Al2PAs (I-42d)
functional: DFT-PBEsol
remark: doubtful
electron band mass: 0.31 m0

Ba2LaO3F (P4/nmm, tetragonal)
functional: DFT-PBEsol
electron band mass: 0.76 m0

LiMgSb (P63mc)
functional: DFT-r2SCAN
remark: doubtful
electron band mass: 0.42 m0

NaK2I3 (P-3m1)
functional: DFT-PBEsol
electron band mass: 0.30 m0

Cs2BaMgI2Br4 (I4/mmm, tetragonal)
functional: SG4
electron band mass: 0.31 m0

InAl2AsPSb (C2)
functional: N12
electron band mass: 0.11 m0

MgZn6Se7 (R3m, rhombohedral)
functional: DFT-r2SCAN
electron band mass: 0.13 m0

CsRbK2O4 (C2, monoclinic)
functional: SCAN+rVV10
electron band mass: 0.96 m0

Sc3BiSe4Te2 (Cm, monoclinic)
functional: DFT-r2SCAN
electron band mass: 0.68 m0

Ga2AlAs3 (C222, orthorhombic)
functional: DFT-r2SCAN
remark: doubtful
electron band mass: 0.09 m0

Ba2Sc2O5 (C2/m, monoclinic)
functional: DFT-r2SCAN
electron band mass: 0.95 m0

Li2AuCl (Fm-3m)
functional: EV93
electron band mass: 0.26 m0

HgI2Br (P1, triclinic)
functional: SCAN+rVV10
electron band mass: 0.61 m0

CuIn3P2S2 (P-4m2, tetragonal)
functional: DFT-r2SCAN
remark: doubtful: the gap is so narrow that the bands may be inverted
electron band mass: 0.07 m0

CuIn3P2Se2 (P-4m2, tetragonal)
functional: r²SCAN+rVV10
remark: doubtful: the gap is so narrow that the bands may be inverted
electron band mass: 0.04 m0

AlGa3TiO8 (Cm, monoclinic)
functional: DFT-PBEsol
remark: doubtful
electron band mass: 1.22 m0

MgGa2SeSTe2 (P1, triclinic)
functional: DFT-PBEsol
electron band mass: 0.20 m0

Ga3AlAsSbP2 (Pmm2, orthorhombic)
functional: HISS+SOC
remark: doubtful
electron band mass: 0.24 m0

Gd3Cu2AgO6 (C2/m)
functional: DFT-PBEsol
remark: doubtful
electron band mass: 2.13 m0

HgAlSCl (P3m1)
functional: vdW-DF3-opt2
electron band mass: 0.34 m0

B4AsP3 (P-43m, cubic)
functional: AM05
electron band mass: 0.38 m0

YAlCO (P63mc, hexagonal)
functional: vdW-DF2
electron band mass: 0.54 m0

BVO4 (I41/amd, tetragonal)
functional: TASK
electron band mass: 4.84 m0

Zn2GeSiSbAs3 (P1)
functional: DFT-HSE06
electron band mass: 0.16 m0